Simulation summary

Crystal, Space group, measured, Functional, Remark, ρ [g cm⁻³]
Ba₃Ag, Cmcm, -, r2SCAN meta-GGA, -, 4.29
K3MnO4, P213, K3MnO4 (phase not stated): density = 2.78 g/cm³, r2SCAN+U, -, 2.84
LaMg2Zn4, I4/mmm, -, r2SCAN meta-GGA, elastically unstable, 5.50
LaPt₄Sn, F4̄3m, -, r2SCAN meta-GGA, -, 15
PuNi, Cmcm, "density = 12.9 g/cm³ (TlI type, X-ray)", r2SCAN meta-GGA, -, 12.8
copper dialuminide, I4₁/amd, "CuAl2 (θ, tetragonal, I4/mcm): density = 4.34 g/cm³", r2SCAN meta-GGA, -, 4.39
C₁₂H₁₂O₄, C2/m, -, r2SCAN+rVV10, -, 1.52
CaPt2GeSi, P4/nmm, -, r2SCAN meta-GGA, elastically unstable, 9.77